Computed values

| formula | symmetry | case | method | result |
|---|---|---|---|---|
| tetragonal palladium mercury antimonide Pd5HgSb | P4/mmm | - | DFT (r2SCAN) | r2SCAN plasma frequency 5.12 eV; electrical resistivity of a square nanowire 8 nm wide at room temperature (r2SCAN) 22.5 μΩ·cm; phonon contribution to the electrical resistivity at 77 K (Ziman formula) 1.75 μΩ·cm; temperature coefficient of resistivity (TCR) due to electron-phonon scattering at room temperature, calculated with r2SCAN 0.35 % per K; r2SCAN Drude scattering time τ at room temperature 21.7 fs; ratio of the largest to the smallest principal resistivity calculated with r2SCAN 1.07 |
| BaTiGe3O9 | P-6c2 | - | DFT (r2SCAN) | average volume per atom 14.7 Å^3/atom |
| Sr2BiPO6 | Cmc21 | temperature: 300 | Boltzmann equation in PET-MAD, on a structure that the potential relaxed and DFT didn't | relative coherence contribution to the lattice thermal conductivity at room temperature (BTE, machine-learned potential) 18 %; fraction of the scattering of heat-carrying phonons arising from four-phonon (4ph) processes at room temperature in a Boltzmann transport calculation with a machine learning interatomic potential (MLIP) 17 %; cutoff MFP giving half of the total lattice thermal conductivity at room temperature by the BTE with a machine-learned force field 5.8 nm |
| tetragonal ordered LiMgHg0.5Cd2.5 | P4mm | - | DFT (r2SCAN) | E_f -0.17 eV/atom |